Calculated properties

According to RPBE, Cu substituting for Al at the coincidence interface of NiAl(110) with N-terminated wurtzite AlN(000-1) (one solute atom per 0.93 nm², matched at 8:11 surface cells, rotated by 12.4°, AlN strained by 3.7% and -2.7%) (remark: not checked against measurements; an idealized interface, with no sites tried inside the AlN) has a segregation energy from a substitutional site in bulk NiAl (negative if bound) (most stable site) of -0.29 eV.